{"formula": "rhombohedral Zn2SeTe", "sg": "#160", "case": "+2% strain applied along the [0001] axis", "xc": "Stillinger-Weber (force field)", "cell volume per atom [Å³/atom]": 25.9}